When a F-site vacancy in Sr2BaF6 (I4/mmm) (4d position, fractional coordinates 0, 0.5, 0.25, optimal growth conditions for forming this defect) is calculated with r2SCAN with HSE06 band edges (remark: further charges may be stable), the formation energy with Fermi level in mid gap is -2.05 eV.

When a chemically disordered alloy of Mg0.5Zn0.5SiAs2 (I-42d) is calculated with HSE06 hybrid DFT, the gaps to the conduction edge at other points (near k = (0.07, 0, 1)) is 2.04 eV.

We ran HSE06 hybrid DFT on the (001) facet of Ni3SnP4O16 (Pm) (O-terminated, with P, O, 2 O, Ni, Ni, 2 O, O, P, O, O, P, O, 2 O and Sn beneath, from the bulk band edges) (remark: The electron affinity lies outside the usual range, so it may be wrong) and found that its electron affinity is 7.63 eV.

We ran HSE06 hybrid DFT on an O-site vacancy in W2CuBiO8 (P-1) (Wyckoff position 2i (0.5, 0.73, 0.92)) and found that its transition level above valence band (+2/+1) is 0.99 eV, its transition level below conduction band (+2/+1) is 1.36 eV, its transition level above valence band (+1/0) is 1.15 eV, its transition level below conduction band (+1/0) is 1.20 eV, its transition level above valence band (0/-1) is 1.33 eV and its transition level below conduction band (0/-1) is 1.02 eV.

We ran r2SCAN meta-GGA on Ba3Mn2IrO9 (R-3m) and found that its volume is 13.3 Å³ per atom.

We ran HSE06 hybrid DFT on the (100) facet of In3Ru (P4_2/mnm) (RuIn2-terminated, with RuIn2 beneath, from the bulk band edges) and found that its electron affinity is 3.71 eV.

We ran r2SCAN meta-GGA on the (10-10) surface of BiGaTeO6 (P312) (ending in BiO2 over Te, from the bulk band edges) and found that its electron affinity is 3.06 eV.

When the (10-10) facet of In3Y5 (P6_3/mcm) (Y-terminated, with Y and In beneath) is calculated with r2SCAN meta-GGA, the work function is 3.08 eV.

We ran r2SCAN meta-GGA on a chemically disordered alloy of Mg(Ta0.25Bi0.75)2O6 (P4_2/mnm) and found that its energy of formation is -1.81 eV per atom.

When migration of the Al interstitial in α-quartz germanium dioxide (P3_121) (triply positive) is calculated with r2SCAN meta-GGA, the migration barrier (along [0 0 1]) is 0.40 eV and the upper bound on the migration barrier (in all three dimensions) is 1.36 eV.

We ran r2SCAN+rVV10 with HSE06 band edges on interstitial H in ordered SiSe0.5S1.5 (Cm) and found that its zero phonon line (electron capture at charge 0) is 1.96 eV and its relaxation energy (electron capture at charge 0) is 1.98 eV.

When a Te-on-Bi antisite in chekhovichite (Bi2Te4O11) (4e (0.14, 0.12, 0.08), under optimal growth conditions for forming this defect) is calculated with r2SCAN with HSE06 band edges (remark: further charges may be stable), the formation energy with Fermi level in mid gap is 0.16 eV.

When the (001) facet of TiRbBr3 (P-1) (RbBr-terminated, with 2 Br beneath) is calculated with r2SCAN+U+rVV10, the moment within spheres of topmost atoms (Ti) is 1.57 μB.

We ran r2SCAN with HSE06 band edges on Ba2DySbO6 (Fm-3m) and found that its p type limit above valence band is 0.72 eV and its n type limit below conduction band is 1.52 eV.

When P on Si's site in coesite (SiO2) (C2/c) (site 8f at 0.22 0.41 0.46) is calculated with r2SCAN with HSE06 band edges, the transition level above valence band (+1/-1) is 5.97 eV and the transition level below conduction band (+1/-1) is 1.73 eV.

We ran HSE06 hybrid DFT on the (001) facet of CdCu2SiTeSe3 (Cm) (terminated by half a plane of Cu, with Te beneath, from the bulk band edges) and found that its electron affinity is 3.65 eV.

When the (010) facet of MgCa3O4 (Pmmm) (CaMgO2-terminated, with Ca2O2 beneath, from the bulk band edges) is calculated with r2SCAN meta-GGA, the ionization potential is 4.95 eV.

We ran HSE06 hybrid DFT on interstitial O adjacent to O incorporated on the N sublattice in β-silicon nitride (P6_3/m) (remark: the host may rearrange around O_N(-1); the host may rearrange around O_i(-2)) and found that its binding energy (positive if they attract) (O_N(-1) + O_i(-2) → O_N–O_i(-3)) is 0.16 eV.

We ran r2SCAN meta-GGA on the (010) facet of potassium dihydrogen phosphate (Fdd2) (H-terminated, with O and O beneath, from the bulk band edges) and found that its ionization potential is 6.91 eV.

We ran r2SCAN with HSE06 band edges on a Te-on-S antisite in ordered AgAlTe0.5S1.5 (C2) (4c (0.25, 0.29, 0.7)) and found that its unpaired electrons (charge +1) is 1 and its unpaired electrons (charge 0) is 0.00.

We ran r2SCAN+rVV10 on molybdenum disulfide (P6_3/mmc) and found that its calculated band gap is 1.33 eV.

We ran r2SCAN+rVV10 on the (10-1) facet of Sn3HgSbP (P2_1/m) (Hg-terminated, with Sn and SnSb beneath) and found that its surface energy is 0.45 J/m².

We ran r2SCAN with HSE06 band edges on N vacancy in orthorhombic ZnGeN2 (Pna21) (site 4a at 0.1 0.14 0.39, in equilibrium with the phases into which the crystal would decompose) (remark: further charges may be stable) and found that its formation energy with Fermi level in mid gap is 1.47 eV.

When F incorporated on the O sublattice in 2H-barium nickelate (P6_3/mmc) is calculated with r2SCAN with HSE06 band edges (remark: further charges may be stable), the unpaired electrons (charge +1) is 0.00 and the unpaired electrons (charge 0) is 1.

When a dilute Al dopant in PdErAs (Pnma) is calculated with r2SCAN meta-GGA (remark: it replaces Er), the heat of solution at saturation is 2.41 eV and the change of volume is -3.8 Å³ per solute atom.

When Zr incorporated on the La sublattice in NbLaCa2O6 (Pc) is calculated with r2SCAN with HSE06 band edges (remark: further charges may be stable), the unpaired electrons (charge +1) is 0.00 and the unpaired electrons (charge 0) is 1.

When interstitial Li in β-PtO2 (Pnnm) (in equilibrium with the phases into which the crystal would decompose) is calculated with r2SCAN with HSE06 band edges (remark: further charges may be stable), the formation energy with Fermi level at valence band top (charge +1) is 0.27 eV.

When the (11-20) facet of NiBa2TeO6 (R-3m) (terminated by 2 O, with Ba2NiTeO2 beneath) is calculated with r2SCAN+U, the surface energy is 0.97 J/m².

We ran r2SCAN meta-GGA on the (101) facet of Al2Zr3 (P4_2/mnm) (ZrAl-terminated, with Zr beneath) and found that its surface energy is 1.80 J/m².

When the (001) facet of In2SrSe4 (Fddd) (terminated by half a plane of Se, with In, In, 4 Se, In, In, 2 Se, 2 Sr, 2 Se, In, In, 4 Se, In, In, 2 Se and 2 Sr beneath, from the bulk band edges) is calculated with HSE06 hybrid DFT, the ionization potential is 6.75 eV.

When a Sn-site vacancy in SnSr2S4 (Ama2) (at the allowed chemical potentials that minimize its formation energy) is calculated with r2SCAN+rVV10 with HSE06 band edges (remark: further charges may be stable), the formation energy with Fermi level at valence band top (charge -3) is 9.69 eV and the formation energy with Fermi level at valence band top (charge -4) is 12.41 eV.

We ran r2SCAN meta-GGA on a chemically disordered alloy of Zr5Ag0.5Al0.5Sb3 (P6_3/mcm) and found that its energy of formation is -0.76 eV per atom.